Computed values

near-interface oxygen vacancy in a-Al2O3/a-SiO2, interface 1, depth 5.2 Å into a-Al2O3, 4 aluminum neighbors | HISS (remark: one site in one model; shallow levels aren't counted; a nearby site is lower; a lower state of another sort isn't counted; includes a wider rearrangement of the stack; a lower structure may be missing) | equilibrium trap charge state with EF at Ev of a-Al2O3: 2 e | thermodynamically stable charge state for EF at the a-Al2O3 CBM: -2 e